Calculated properties

free-standing Hf0.5Zr0.5O2 slab (parent phase: polar orthorhombic Pca21, orientation: (111), cation layers: 8), polar axis: c, ordering: alternate Hf and Zr planes, adsorbates: none; r2SCAN+rVV10 (remark: not checked against measurements; includes the effect of the field from its faces' net charge); half the slab's total excess 2D stress along the 7.14 Å lattice vector (tensile positive) 2.14 N/m; excess in-plane normal force per unit width per face perpendicular to the 7.14 Å cell edge (positive in tension) 2.51 N/m; unsigned excess shear stress τ per film face along the cell's 7.14 Å side 0.31 N/m